Formula	Case	Functional	Result
[Al(C$_6$H$_5$O$_2$)(H$_2$O)$_4$]²⁺ dissolved in water	octahedral, singlet, ligand bound by 1 phenolic O and 1 phenolic OH, protonated at coordinated phenolic O; ligand, in any protonation state: catecholate	ωB97M-V/SMD//B3LYP-D4 with no outer waters	IAO charge on Al 1.54 e; intrinsic atomic orbital charge on the catecholate ligand -0.45 e; average intrinsic atomic orbital (IAO) charge per coordinated water molecule 0.23 e; partial charge on the most positive H atom from intrinsic atomic orbital analysis 0.461 e
[Al(HP$_2$O$_7$)(OH)(H$_2$O)$_3$]− in water	octahedral, singlet, ligand bound by 2 phosphoryl O, protonated at phosphoryl O; ligand, in any protonation state: pyrophosphate	ωB97M-V/SMD//B3LYP-D4 with no outer waters	IAO charge on Al 1.44 e; q$_{IAO}$(HP$_2$O$_7$ ligand) -2.40 e; intrinsic atomic orbital (IAO) charge of the hydroxo ligand -0.54 e; average intrinsic atomic orbital (IAO) charge per coordinated water molecule 0.17 e; partial charge on the most positive H atom from intrinsic atomic orbital analysis 0.447 e
aqueous [Al(C$_2$H$_4$NO$_2$)$_2$(H$_2$O)$_2$]⁺ ion	octahedral, singlet, ligand bound by 2 amine N and 2 carboxyl O; ligand, in any protonation state: glycinate	ωB97M-V/SMD//B3LYP-D4 with no outer waters	IAO charge on Al 1.46 e; mean intrinsic atomic orbital charge per glycinate ligand -0.45 e; average intrinsic atomic orbital (IAO) charge per coordinated water molecule 0.22 e; partial charge on the most positive H atom from intrinsic atomic orbital analysis 0.451 e
[Al(C$_2$H$_3$O$_3$)(H$_2$O)$_4$]²⁺ dissolved in water	octahedral, singlet, ligand bound by 1 alcohol OH and 1 carboxyl O, protonated at coordinated alcohol O; ligand, in any protonation state: glycolate	ωB97M-V/SMD//B3LYP-D4 with no outer waters	IAO charge on Al 1.55 e; intrinsic atomic orbital charge on the glycolate ligand -0.46 e; average intrinsic atomic orbital (IAO) charge per coordinated water molecule 0.23 e; partial charge on the most positive H atom from intrinsic atomic orbital analysis 0.463 e
[Al(SO$_4$)$_2$(H$_2$O)$_4$]− in water	octahedral, singlet, ligand bound by 2 sulfuryl O; ligand, in any protonation state: sulfate	ωB97M-V/SMD//B3LYP-D4 with no outer waters	IAO charge on Al 1.45 e; avg. IAO charge on a bound SO$_4$ ligand -1.50 e; average intrinsic atomic orbital (IAO) charge per coordinated water molecule 0.14 e; partial charge on the most positive H atom from intrinsic atomic orbital analysis 0.443 e
aqueous [Al(C$_2$H$_6$O$_7$P$_2$)(H$_2$O)$_5$]⁺ ion	octahedral, singlet, ligand bound by 1 phosphoryl O, protonated at alcohol O and phosphoryl O ×2; ligand, in any protonation state: 1-hydroxyethane-1,1-diphosphonate	ωB97M-V/SMD//B3LYP-D4 with no outer waters	IAO charge on Al 1.51 e; intrinsic atomic orbital charge on the 1-hydroxyethane-1,1-diphosphonate ligand -1.38 e; average intrinsic atomic orbital (IAO) charge per coordinated water molecule 0.17 e; partial charge on the most positive H atom from intrinsic atomic orbital analysis 0.454 e